r2SCAN+rVV10 run on (100) BiMnS2Br surface (C2/m, #12), 12.5 Å film (remark: not the ground state) finished: conduction band minimum below the vacuum level = 3.94 eV